Calculated properties

crystal	system	method	remark	log10 of the fractional coverage of physisorbed or chemisorbed intact molecules in equilibrium with the gas at 250 °C, not counting reactions
amorphous SiO2 surface bearing 4.1 OH groups per nm²	MoOF4 adsorbed, 1.45 nm² slab cell, gas phase at 10 Pa	transition-state theory on ωB97M-V//r²SCAN+rVV10	not checked against measurements; one patch of a glass that a learned potential made; the slab has a lower form	-4.2